Computed values

Compound; Symmetry; Method; Mn–neighbour distance averaged over the 14 closest atoms [Å]; Fe–neighbour distance averaged over the 14 closest atoms [Å]
Ga₈Ir₄FeMn; C2/m, monoclinic; DFT (PBEsol); 2.754; 2.739